| formula | symmetry | case | theory | remark | result |
|---|---|---|---|---|---|
| diamond cubic Si | Fd-3m | Ga on Si's site next to Ga on Si's site, charge -1, spin 1/2, about D3d symmetry, nucleus: Ga with 3 Si at 2.38 Å and 1 Ga at 2.59 Å, part of the defect and with the most spin, mean of 2 alike | DD-PBE0 on HSE06 geometries | the isotropic part lacks core polarization | ⁶⁹Ga isotropic hyperfine coupling 38.6 MHz; dipolar hyperfine coupling T(⁶⁹Ga) (A∥ = A_iso + 2T) 72.9 MHz |
| low quartz (SiO2) | - | (C_{O} + B_{Si}) complex, in the q = +1 charge state | r²SCAN | such values missed their lab check | O 1s XPS binding energy shift from the pristine host (initial-state approximation, one atom 1.9 Å away from the defect center) 3.92 eV; O 1s XPS binding energy shift from the pristine host (initial-state approximation, one atom 2.0 Å away from the defect center) 1.45 eV; O 1s XPS binding energy shift from the pristine host (initial-state approximation, one atom 2.1 Å away from the defect center) 1.64 eV; Si 2p XPS binding energy shift from the pristine host (initial-state approximation, one atom 2.1 Å away from the defect center) 1.09 eV; O 1s XPS binding energy shift from the pristine host (initial-state approximation, one atom 2.7 Å away from the defect center) 1.12 eV; O 1s XPS binding energy shift from the pristine host (initial-state approximation, one atom 3.1 Å away from the defect center) 1.01 eV |
| an isolated pair of neutral Mg and Te atoms | - | lowest electronic state found, relative to the separate atoms | scalar-relativistic ωB97M-V | not checked against measurements | interaction energy at a separation of 0.2 Å 11005.9 eV; interaction energy at a separation of 0.25 Å 6787.8 eV; interaction energy at a separation of 0.3 Å 4516.7 eV; interaction energy at a separation of 0.35 Å 3151.1 eV; interaction energy at a separation of 0.45 Å 1613.2 eV; interaction energy at a separation of 0.5 Å 1193.3 eV |
| amorphous InGaZnO4 of low density (5.53 g/cm³) | - | O atom (of a hydroxyl; neighbours In at 2.13 Å (which has 6 O), In at 2.13 Å (5 O); H at 0.972 Å; 0.97 Å from the defect) at interstitial H (charge +1; as a hydroxyl; nearest metals In at 2.6 Å, In at 2.7 Å, Zn at 2.8 Å, Zn at 3.0 Å and In at 3.1 Å) | LAK on r2SCAN geometries | such values missed their lab check; a learned potential made the glass | C_Q (e²qQ/h) of ¹⁷O -6.86 MHz; η_Q 0.74 |
| RuH(PF3)3* dissociation into RuH(PF3)2* and PF3* on Ru(0001) | - | - | harmonic transition-state theory on RPBE//rev-vdW-DF2 | an earlier saddle may be higher | log10 of the forward rate coefficient in s⁻¹ at 200 °C 4.9; log10 of the forward rate coefficient in s⁻¹ at 300 °C 6.2; log10 of the forward rate coefficient in s⁻¹ at 400 °C 7.1 |
| Mo(111) with adsorbed Mo(NO) | - | - | rev-vdW-DF2 | some starts fell apart, so it may be short-lived | shortest bond from adsorbate Mo to surface Mo 2.54 angstrom; nearest surface Mo distance from adsorbate N 2.04 angstrom; Mo–N bond distance in the adsorbate 2.12 angstrom; Mo–O bond distance in the adsorbate 2.00 angstrom; N–O bond distance in the adsorbate 1.39 angstrom |
| SiCl2 adsorbed on Ni/Si-terminated NiSi(010) (axes b < a < c) | - | - | detailed balance with unit sticking on rev-vdW-DF2 | this method missed its lab check on binding energies | log10 of the rate constant for desorption in s⁻¹ at 200 °C -10.0; log10 of the rate constant for desorption in s⁻¹ at 300 °C -5.3; log10 of the rate constant for desorption in s⁻¹ at 400 °C -2.0 |
| the aqueous conversion of [Ce(C4H4O6)(H2O)6]⁺ (dodecahedral, doublet, ligand bound by 2 carboxyl O, protonated at alcohol O ×2) to [Ce(C4H4O6)(H2O)5]⁺ (dodecahedral, doublet, ligand bound by 1 alcohol OH and 2 carboxyl O, protonated at alcohol O and coordinated alcohol O) | - | balanced by liquid water; ligand, in any protonation state: L-tartrate | PBE0-D3(BJ)/SMD//B3LYP-D4 with no outer waters | not checked against measurements | standard free energy change ΔG° at 25 °C 0.3 kJ mol⁻¹ |
| splitting of SiH2N(CH3)2* into N(CH3)2* and SiH2* on the NbSi2(10-12) surface with silicon as the outermost layer | - | - | optB88-vdW//rev-vdW-DF2 | not checked against measurements | ΔE_rxn (species adsorbed separately) -0.09 eV |
| 2H-CaGe2 | - | after r2SCAN structural relaxation | HSE06 | - | ρλ along the a axis at constant λ 108 ×10⁻¹⁶ Ω m²; (ρ₀λ)_c, constant mean free path 132 ×10⁻¹⁶ Ω m²; ρ·λ (constant-MFP model, with ρ taken as 3/Tr σ) 115 ×10⁻¹⁶ Ω m² |
| α-Al2O3 | R-3c | Y on Al's site, charge +1, spin 1/2, about C1 symmetry, nucleus: Al with 6 O at 1.84 to 1.96 Å, 1.94 Å from the atom with the most spin | HSE06 | - | e²qQ/h of ²⁷Al 3.74 MHz; quadrupolar asymmetry parameter η_Q 0.60; spin density integrated over the atom's Voronoi cell -0.002 electrons; PAW-sphere s spin population of the atom -0.002 electrons; net p-electron spin within the atom's projector augmented-wave sphere -0.002 electrons; d-projected spin magnetization within the atom's PAW sphere 0.001 electrons |
| ZrPdSb | Pnma | r2SCAN-relaxed structure, b < a < c | LAK + Boltzmann transport with a constant mean free path | not checked against measurements | transverse orbital magnetoresistance Δρ/ρ at Bλ = 100 T nm (averaged over three axes) 3.2 %; transverse orbital magnetoresistance Δρ/ρ at Bλ = 1000 T nm (averaged over three axes) 68 %; longitudinal orbital MR (three-axis average, field × mean free path = 100 T nm) 1.6 %; longitudinal orbital MR (three-axis average, field × mean free path = 1000 T nm) 33 % |
| reaction Ni(Me-amd)* + H* → Ni* + HMe-amd* on Si-terminated NiSi2(111) | - | HMe-amd: N,N'-dimethylacetamidine, Me-amd: N,N'-dimethylacetamidinate | r2SCAN+rVV10//rev-vdW-DF2 | this method puts whole depositions too far uphill | ΔE_rxn (species adsorbed separately) 0.84 eV |
| gas-phase dissociative electron attachment e⁻ + IrCp(C2H4)(CO) → IrCp(C2H4)⁻ + CO | - | - | B2GP-PLYP-D3(BJ)//ωB97X-D3(BJ) | not checked against measurements | thermochemical reaction threshold ΔE(0 K) 1.97 eV |
| SiO2 on polar 4H-SiC surfaces | - | C atom (bonded to 1 C at 1.38 Å and 2 Si at 1.84 to 1.87 Å; bonded to the added C; 3.3 Å into the 4H-SiC from the interface at the C face (000-1) of 4H-SiC) at interstitial C (charge 0; 2.4 Å into the 4H-SiC from the interface at the C face (000-1) of 4H-SiC) in a stack | r2SCAN ΔSCF on HSE06 geometries | atoms' shifts narrowly missed their lab check; one small model of the interface | C 1s CLS vs. the mean BE inside defect-free 4H-SiC 0.39 eV |
| fragmentation CH3NH2(a) → CH3(a) + NH2(a) on (210)-oriented TiSi with silicon termination (axis convention b < c < a) | - | - | rev-vdW-DF2 | this method missed its lab check | E_a from the adsorbed reactant 2.09 eV; transition-state energy referenced to the vapour-phase reactant 0.71 eV |
| the gas-phase ion-pair formation e⁻ + Al(AsH3) → Al⁻ + AsH3⁺ + e⁻ | - | - | B2GP-PLYP-D3(BJ)//ωB97X-D3(BJ) | not checked against measurements | thermochemical reaction threshold ΔE(0 K) 9.59 eV |
| Br in place of one W atom 5.1 Å below the Si-terminated tetragonal WSi2(112) surface | - | - | rev-vdW-DF2 | metastable, as a structure with a displaced host atom lies lower | height h of Br above the top atoms of the bare surface -5.08 angstrom; distance of Br from the ideal lattice position 0.80 angstrom; shortest Br–Si distance 2.42 angstrom; shortest Br–W distance 2.70 angstrom; Bader charge on Br -0.76 e; maximum displacement of the host atoms 0.49 angstrom |
| dissociation step CNH(ad) → NH(ad) + C(ad) on β-Mo2N(001) with mixed Mo/N termination | - | - | harmonic transition-state theory on RPBE//rev-vdW-DF2 | the program warned about an electronic state; the saddle has no imaginary mode on a rigid slab | log10 of the forward rate coefficient in s⁻¹ at 200 °C -1.6; log10 of the forward rate coefficient in s⁻¹ at 300 °C 0.9; log10 of the forward rate coefficient in s⁻¹ at 400 °C 2.7 |
| ZnSe | F-43m | 1/2[1-10](111) slip, shuffle set, free-electron concentration of 2×10²⁰ cm⁻³ | r²SCAN | not checked against measurements | γ_usf with in-plane atomic positions held fixed and relaxation along the plane normal 845 mJ/m²; u_max/u_slip on the γ-line, with relaxation only perpendicular to the slip plane 0.5; theoretical shear strength from the maximum slope of the γ-surface slip path, with relaxation only perpendicular to the slip plane 7.07 GPa |
| aqueous conversion of [YF(H2O)7]²⁺ (dodecahedral, singlet) to [YF(H2O)8]²⁺ (capped square antiprismatic, singlet) | - | atom balance closed with H2O(liq) | PBE0-D3(BJ)/SMD//B3LYP-D4 with no outer waters | not checked against measurements | standard free energy change ΔG° at 25 °C 17.9 kJ mol⁻¹ |
| wurtzite AlN | P63mc | interstitial N, charge 0, spin 1/2, about Cs symmetry, nucleus: Al with 4 N at 1.84 to 1.87 Å, 1.84 Å from the atom with the most spin | HSE06 | the isotropic part lacks core polarization | ²⁷Al principal hyperfine constant A_ii (smallest in magnitude) -21.2 MHz; intermediate-magnitude principal value of the ²⁷Al hyperfine tensor -21.5 MHz; ²⁷Al principal hyperfine constant A_ii (largest in magnitude) -23.4 MHz |
| SnS-type GeSe monolayer | - | at -2% strain along the armchair axis with the other axis held, uniform polarization reversal at fixed lattice | HSE06 on r2SCAN+rVV10 geometries | not checked against measurements; not at this method's own saddle | switching energy barrier 303.81 meV per 4-atom cell |
| elementary step *AlH(acac) → *AlH + *acac on the Al/Ir termination of IrAl(110) | - | acac: acetylacetonate | harmonic transition-state theory on r2SCAN+rVV10//rev-vdW-DF2 | the same calculation in rev-vdW-DF2 missed its lab check on barriers; the saddle has no imaginary mode on a rigid slab; the surface itself rearranges; the barrier may be far too high, as the path may not begin at the reactant's lowest pose | log10 of the reverse reaction rate per site in s⁻¹ at unit coverages and 300 °C 6.1 |
| zincblende Si0.5Ge0.5 | F-43m | (H_{i} + Ga_{Si}) complex, ordered alloy, q = 0, point group Cs | r²SCAN | - | d(H–Ge) at the defect (64-atom host supercell, 1 k-point) 1.578 angstrom; total spin magnetic moment 0 Bohr magnetons |
| Ge | Fd-3m | recoiling Ge atom, bonded to 4 Ge, 144-atom cell at 0 K, kicked along [-1 -0.48 0.9], 16° from pointing at a bonded neighbour, on a line that passes 0.7 Å from the Ge atom 2.4 Å ahead, one trajectory after a recoil of 13.1 eV | RPBE on r2SCAN geometries | not checked against measurements | stored defect energy after relaxation 4.64 eV |
| hydroxylated monoclinic HfO2 (-111) facet with 2.3 terminal OH and 2.3 μ-OH groups per nm² | - | Hf atom (in C7H12HfNO; bonded to O, N and 5 C, and to 2 O of the surface) of the adsorbed product of the step O-Hf(C5H5)(NMe2)2* + H2O → O-Hf(C5H5)(NMe2)(OH)* + HNMe2 (earlier: HfCp(NMe2)3 binds at O-H and loses NMe2 as HNMe2), 0.76 nm⁻² coverage | HSE06 ΔSCF on r2SCAN+rVV10 geometries | not checked against measurements; the product may have lower forms; less sure for a transition metal in a compound | Hf 4f7/2 core-level shift relative to Hf bonded to 3 N and 5 C in gas-phase HfCp(NMe2)3 0.77 eV |
| Cu 5-atom cluster supported on TiN(111) with a complete F layer occupying the next layer of N sites | - | adsorbed without reacting with the surface | RPBE | the same calculation in r2SCAN+rVV10 missed its lab check; the program warned about an electronic state; an idealized termination; the flat form isn't level | energy of the heaped or upright form less the flat-lying form 0.29 eV |
| the gas-phase reaction ZnCl(OH) → Zn(OH) + Cl | - | - | a collision-limit estimate on ωB97M-V//PBE0-D3(BJ) | not checked against measurements | log10 of the upper limit to the high-pressure-limit rate constant (s⁻¹) at 200 °C -31.8; log10 of the upper limit to the high-pressure-limit rate constant (s⁻¹) at 300 °C -23.4; log10 of the upper limit to the high-pressure-limit rate constant (s⁻¹) at 400 °C -17.5 |
| amorphous In-Ga-Zn-O (In:Ga:Zn = 4:1:1) | - | O atom (bonded to 2 In and 2 Zn; 3.64 Å from the defect) at an O vacancy holding two H (charge +2; as one H on metal and a hydroxyl; the missing O was bonded to 3 In and 1 Zn; nearest metals Zn at 1.9 Å, In at 2.1 Å, In at 2.2 Å, In at 2.4 Å and In at 3.6 Å) | LAK on r2SCAN geometries | such values missed their lab check; a learned potential made the glass | C_Q (e²qQ/h) of ¹⁷O 2.02 MHz |
| the aqueous cleavage of the Si-N bond of SiH2(NH2)-NHSiH3 (a cluster model of hydrogen-rich nitride or polysilazane) by water | - | 3 further explicit waters, in pure water, associative path | ωB97M-V/C-PCM//B3LYP-D4 | this method missed its lab check; ωB97M-V's Si-N barriers are far below those from measured etch rates | ΔG‡(25 °C, largest rise from reactants or any earlier minimum) 84.2 kJ mol⁻¹; lg(k/s⁻¹) per bond from Eyring theory in pure H2O at 25 °C -2.0 |
| a-SiC:H (42 at.% H, Si40C44H60) | - | one CO2 molecule, at the migration bottleneck of one glass model, centred 1.48 Å from the nearest atom before gas insertion, tightest contact 2.00 Å from guest C to host H | rev-vdW-DF2 on r2SCAN+rVV10 geometries | not checked against measurements; the glass is a bond-switching model; for the intact gas, which may also react with the glass | activation energy of permeability (peak of the lowest-barrier path across the glass, gas-phase reference) 1.03 eV; migration barrier from the lowest-energy site to the highest saddle point on the most favorable path through the glass 1.31 eV |